Computed values

At the PET-OMAD-S (machine-learned potential) level, a two-dimensional crystal of ordered Sb2Se2.5S0.5 (remark: doubtful: it relaxed to a cell whose proportions differ from the given one's by over 8%) shows an energy of mixing from Sb2S3 and Sb2Se3 as such sheets of -0.740 meV/atom.
At the r²SCAN+SOC level, Ta2WSi2 [P4/mbm, tetragonal] shows a density of states within about 0.2 eV of the Fermi level of 0.484 states/eV per atom.
At the DFT (LDA) level, Sc2Zr2Ag [I4/mmm, tetragonal] shows a density of states within about 0.4 eV of the Fermi level of 1.238 states/eV per atom.
At the DFT-PBEsol level, TiSnSb [Fddd] shows a formation energy of -0.42 eV/atom.
At the HSEsol level, the (010) face of Nb8Fe [Fmmm, orthorhombic] (9.7 Å thick layer) (remark: doubtful: it includes the strain energy of another functional's geometry) shows a surface energy of 2.62 J/m2.
According to DFT-HSE06, a two-dimensional crystal of MoSeTe [P63mc, hexagonal] (1 layer thick) (remark: doubtful) has an electron affinity of 4.12 eV.
At the DFT-HSE06 level, Mn substituting for Ti (MnTi) (site 2 of 2) in Ti2Ir3Rh3 [P-6m2, hexagonal] (1 in every 6 substituted) shows a density of states within about 0.4 eV of the Fermi level of 0.535 states/eV per atom, a spin polarisation near the Fermi level of 0.00 %, a net spin moment of the cell of 4.029 μB and a largest spin moment on one atom of 4.181 μB.
At the PET-OMAD-S (machine-learned potential) level, the (10-10) surface of V3Mo3Sb2 [R32] (8.1 Å film) shows a surface energy of 2.16 J/m2.